First-principles data

[PBEsol] tetragonal GaMo2Ta (P4/mmm): volume = 15.7 Å³ per atom